First-principles data

| compound | symmetry | system | functional | remark | result |
|---|---|---|---|---|---|
| La4PSe3 | Cmmm | (010) face, outermost layer La, subsurface 2 Se and, on the other side, outermost layer La2PSe, subsurface La | r²SCAN+rVV10 | - | average surface formation energy 0.77 J/m^2; mean direction-averaged surface stress (tensile positive) 1.1 N/m |
| PdPt2 | I4/mmm | (001) face, outermost layer Pt, subsurface Pt | r2SCAN | - | WF 5.8 eV |
| CuGaSeTe | Cc | V_Te | r²SCAN+rVV10 with HSE06 band edges | further charges may be stable | ε(2+/0) − Ev 0.03 eV; Ec − ε(2+/0) 1.33 eV; ε(0/2-) − Ev 0.88 eV; Ec − ε(0/2-) 0.47 eV |
| HfZrO4 | P-1 | Hf vacancy, in the growth that favours it most | r²SCAN with HSE06 band edges | further charges may be stable | charge-state 0 formation energy (EF at the VB maximum) 6.53 eV; charge-state -1 formation energy (EF at the VB maximum) 8.45 eV; charge-state -2 formation energy (EF at the VB maximum) 10.32 eV; charge-state -3 formation energy (EF at the VB maximum) 12.02 eV; charge-state -4 formation energy (EF at the VB maximum) 14.01 eV |
| CsFO7P2Si | P21 | V_F | DD-RSH-CAM | - | ε(+/0) − Ev 7.32 eV; donor ionization energy (+/0) 3.06 eV; acceptor ionization energy (0/-) 7.99 eV; Ec − ε(0/-) 2.40 eV |
| Ta3W | Cmcm | (001) surface, ending in Ta3W over Ta3W | r2SCAN | - | isotropic surface stress f (tensile positive) 3.5 N/m |
| β-Ga2O3 | C2/m | C on O's site | PBE0 | - | metastable ε(4+/3+) − Ev 2.84 eV; metastable ε(3+/2+) − Ev 2.58 eV; metastable ε(2+/+) − Ev 3.03 eV; metastable ε(+/0) − Ev 2.29 eV |
| Nd3O7Ru | Amm2 | (110) face, outermost layer a half layer of O, subsurface O and O, from the bulk band edges | r2SCAN | 4f levels left out | electron affinity χ 4.6 eV |
| AgInS4Zn2 | I-42m | (001) face, outermost layer a half layer of Zn, subsurface 2 S | r2SCAN | - | isotropic surface stress f (tensile positive) -0.4 N/m |
| O7SeTe2 | Pmn21 | N_O, Wyckoff 4b, (x, y, z) = (0.16, 0.43, 0.24) | HSE06 | - | ε(3+/2+) − Ev 1.01 eV; Ec − ε(3+/2+) 3.54 eV |
| CuPt2S4 | P2/m | (010) face, outermost layer Pt, subsurface 2 S, from the bulk band edges | HSE06 | - | ionization potential (IP) 5.6 eV |
| MoxSn1−xNi3 (x = 0.5) | Pmmn | random-alloy phase | r2SCAN | - | volume 12 A^3/atom |
| Ag2GeSTe2 | Cmc21 | S_Ge, at the chemical potential limit most favorable to the defect | r²SCAN+rVV10 with HSE06 band edges | further charges may be stable | charge-state 0 formation energy (EF at the VB maximum) 1.97 eV; charge-state -1 formation energy (EF at the VB maximum) 2.03 eV; charge-state -2 formation energy (EF at the VB maximum) 2.58 eV |
| Cu2ZrIn | Fm-3m | Cu migration by the interstitial mechanism, path: the easiest that leads in all three directions | r²SCAN on a learned potential's paths | - | 3D migration barrier 0.14 eV |
| monoclinic HfO2 | P21/c | Ba on Hf's site next to Ba on Hf's site | r2SCAN | Ba_Hf–Ba_Hf(-2) has rearranged away from the named sites | ε(0/2-) − Ev 1.01 eV; ε(2-/4-) − Ev 1.28 eV |
| ClNdO | P4/nmm | V_Nd | r²SCAN with HSE06 band edges | - | number of unpaired non-4f electrons (q = +3) 0.00; number of unpaired non-4f electrons (q = +2) 1; number of unpaired non-4f electrons (q = +1) 0.00; number of unpaired non-4f electrons (q = -2) 1; number of unpaired non-4f electrons (q = -3) 0.00 |
| Ho3N4OP | I4/mcm | (112) face, outermost layer a half layer of P2O2, subsurface N, from the bulk band edges | HSE06 | 4f levels left out | ionization potential (IP) 4.8 eV |
| Li2Mg2NO9P3 | P213 | Cl_O, Wyckoff 12b, (x, y, z) = (0.01, 0.89, 0.21) | r²SCAN with HSE06 band edges | - | ε(+/-) − Ev 4.39 eV; Ec − ε(+/-) 3.07 eV |
| GaN | P63mc | Au migration by the interstitial mechanism, wurtzite, charge +1 | r2SCAN | - | (0 0 1) in-plane migration barrier 1.09 eV; Em (3D, upper bound) 1.39 eV |
| GeS3Sr | C2/m | (100) face, outermost layer Sr, subsurface 2 S | r²SCAN+rVV10 | - | energy of occupied surface states above the valence band maximum 0.38 eV; isotropic surface stress f (tensile positive) -0.8 N/m |
| cuspidine (Ca4F2O7Si2) | - | V_F, at (0.43, 0.51, 0.6), Wyckoff 4e, for the growth condition that minimizes the defect's E_f | r²SCAN with HSE06 band edges | further charges may be stable | charge-state +1 formation energy (EF at the VB maximum) -3.06 eV; charge-state 0 formation energy (EF at the VB maximum) 1.57 eV; charge-state -1 formation energy (EF at the VB maximum) 7.47 eV |
| BiO4Zr | P-1 | (010) face, outermost layer 2 O, subsurface Bi, from the bulk band edges | HSE06 | - | ionization potential (IP) 6.3 eV |
| C2H10N2O6P2Zn2 | P21/c | S_O, Wyckoff position 4e at (0.01, 0.67, 0.5) | r²SCAN+rVV10 with HSE06 band edges | - | number of unpaired electrons (q = +1) 1; number of unpaired electrons (q = 0) 0.00; number of unpaired electrons (q = -2) 0.00 |
| orthorhombic SSn | Pnma | In_Sn | r²SCAN+rVV10 with HSE06 band edges | - | number of unpaired electrons (q = +1) 0.00; number of unpaired electrons (q = 0) 1; number of unpaired electrons (q = -1) 0.00 |